Compound; Symmetry; Case; Theory; Remark; Binding energy (positive for attraction) [eV]
Cu (copper); Fm-3m; pair of substitutional ruthenium (replacing copper) and interstitial boron atoms, 108-site supercell, 4.09 Å apart, sharing 1 host neighbour, B beside 6 Cu; PBEsol on rescaled r2SCAN geometries; "not checked against measurements; the lone B has another site of nearly the same energy; may not be converged with the k-mesh"; 0.024